Computed values

## aqueous Si–N hydrolysis of the Si(NH2)3-NHSiH3 cluster model of SiN_x with water as the attacking species, 3 further explicit waters, in pure water, associative path
LC-ωPBE-D3(BJ)/SMD//B3LYP-D4 results
remark: this method missed its lab check; the change with temperature is unreliable; ωB97M-V's Si-N barriers are far below those from measured etch rates
log10 of the Eyring rate constant per bond (s⁻¹) in pure water at 80 °C: 0.6
log10 of the Eyring rate constant per bond (s⁻¹) in pure water at 160 °C: 1.4